DFT results

r2SCAN+rVV10//rev-vdW-DF2 run on *CH2CH2I → *CH2ICH + *H over W(110) (remark: the same calculation in rev-vdW-DF2 missed its lab check; the path may rise further; only an estimate, as no saddle converged) finished: activation barrier from the adsorbed reactant = 0.24 eV
rev-vdW-DF2 run on reaction Ru(cyclo[CCHCHCHCH])(Cp)* → Ru(Cp)* + cyclo[CCHCHCHCH]* on Ru(10-11) (remark: this method missed its lab check) finished: activation barrier from the adsorbed reactant = 0.61 eV
rev-vdW-DF2 run on bond-breaking step RhCl2* → RhCl* + chlorine adatom on rhodium (211) with a preadsorbed CO density of 5.6 nm⁻², supercell area of 1.07 nm² (remark: this method missed its lab check on clean surfaces' barriers) finished: activation barrier from the adsorbed reactant = 0.38 eV, reverse activation barrier from the separately adsorbed products = 0.35 eV, energy of the transition state less that on the clean surface, both relative to the gas = 0.72 eV
r2SCAN+rVV10//rev-vdW-DF2 run on *CH3CHO → *CH3CO + *H over Cu(111) (remark: the same calculation in rev-vdW-DF2 missed its lab check) finished: activation barrier from the adsorbed reactant = 0.68 eV, energy of the transition state relative to the gas-phase reactant = 0.15 eV
RPBE//rev-vdW-DF2 run on reaction Al(CH3)(Cp)* → Al(CH3)* + (Cp)* on Al-terminated θ-CuAl2(001) (remark: a bond is so stretched that an adsorbate may be little more than its pieces; the top lies below the separated reactants or products) finished: activation barrier from the adsorbed reactant = -0.01 eV
r2SCAN+rVV10//rev-vdW-DF2 run on bond-breaking step NH3* → NH2* + hydrogen adatom on molybdenum (110) with a preadsorbed C6H6 density of 1.7 nm⁻², supercell area of 1.75 nm² (remark: the same calculation in rev-vdW-DF2 missed its lab check on clean surfaces' barriers) finished: activation barrier from the adsorbed reactant = 0.66 eV, reverse activation barrier from the separately adsorbed products = 1.79 eV
r2SCAN+rVV10//rev-vdW-DF2 run on reaction Me-amd* → CH3CNCH3* + CH3N* on Ru/Si-terminated CsCl-type RuSi(110), Me-amd: N,N'-dimethylacetamidinate (remark: the same calculation in rev-vdW-DF2 missed its lab check) finished: activation barrier from the adsorbed reactant = 1.29 eV
RPBE//rev-vdW-DF2 run on elementary step (CH3)3CNH2* + * → (CH3)3CNH* + H* on TaSi2(10-12) with Si termination finished: activation barrier from the adsorbed reactant = 1.21 eV, energy of the transition state relative to the gas-phase reactant = 0.83 eV
optB88-vdW//rev-vdW-DF2 run on reaction Al(CH3)(Cp)* → Al(CH3)* + (Cp)* on Al-terminated Al3Ta(110) (remark: the same calculation in rev-vdW-DF2 missed its lab check; the saddle has no imaginary mode on a rigid slab) finished: activation barrier from the adsorbed reactant = 0.29 eV
RPBE//rev-vdW-DF2 run on reaction cyclo[C(CH2CH3)CH2CH2CHCH]* → EtCpH* + H* on Ni/Si-terminated NiSi(111), EtCpH: 1-ethylcyclopentadiene finished: activation barrier from the adsorbed reactant = 1.41 eV
rev-vdW-DF2 run on reaction CN* → C* + N* on Si-terminated ZrSi2(021) (axes c < a < b) (remark: this method missed its lab check) finished: activation barrier from the adsorbed reactant = 1.55 eV
optB88-vdW//rev-vdW-DF2 run on the reaction Ta(NH3)I3* → Ta(NH2)(HI)I2* on N-terminated ε-TaN(10-11) (remark: the same calculation in rev-vdW-DF2 missed its lab check; only an estimate, as no saddle converged) finished: activation barrier from the adsorbed reactant = 2.30 eV
rev-vdW-DF2 run on the reaction SiH2F2* → SiHF2* + H* on Si-terminated PtSi(011) (axes b < a < c) (remark: this method missed its lab check) finished: activation barrier from the adsorbed reactant = 0.37 eV, energy of the transition state relative to the gas-phase reactant = 0.13 eV
RPBE//rev-vdW-DF2 run on *CO2 → *CO + *O over Ni(111) finished: activation barrier from the adsorbed reactant = 1.10 eV, energy of the transition state relative to the gas-phase reactant = 1.18 eV
r2SCAN+rVV10//rev-vdW-DF2 run on surface reaction SiCl2N(CH3)2_ads → SiClN(CH3)2_ads + Cl_ads on CoSi(100), Co/Si termination (remark: the same calculation in rev-vdW-DF2 missed its lab check; the slab's lower magnetic state isn't used) finished: activation barrier from the adsorbed reactant = 0.54 eV
rev-vdW-DF2 run on F–P bond scission of PF* to F* + P* over Co(0001) (remark: this method missed its lab check) finished: activation barrier from the adsorbed reactant = 0.77 eV